DFT results

Within PET-MAD-S 1.6+D3(BJ) (machine-learned potential), BiTe (bismuth monotelluride) (space group P-3m1) ((0001) in-plane biaxial strain of -1.6%) is found to have a strain-induced change in total energy of 2.645 meV per atom and a mean in-plane normal stress in the tension-positive convention of -0.783 GPa. Within PBE, NiIrGe2 (space group Pmn2_1) ((001) in-plane biaxial strain of +0.5%) is found to have a strain-induced change in total energy of 0.547 meV per atom and a mean in-plane normal stress in the tension-positive convention of 1.101 GPa. Within SevenNet-l3i5 (machine-learned potential), Co3RhRu4 (space group Pmm2) ((001) in-plane biaxial strain of -1%) is found to have a strain-induced change in total energy of 2.585 meV per atom and a mean in-plane normal stress in the tension-positive convention of -3.272 GPa. Within PBE, Al2GaN2P (space group P2_1) (uniaxial [100] strain of +1%) is found to have a strain-induced change in total energy of 0.884 meV per atom and an axial stress under uniaxial loading (tensile positive) of 2.156 GPa.